DFT results

crystal & space group & theory & remark & E$_{mix}$ (ref. Cs$_2$SiF$_6$ and Cs$_2$SiCl$_6$, both Fm$\bar{3}$m) [meV/atom] \\
\hline
Cs$_2$SiCl$_3$F$_3$ & Fmm2 & LDA & doubtful: the cell and its end members may not have kept one structure & 27.92 \\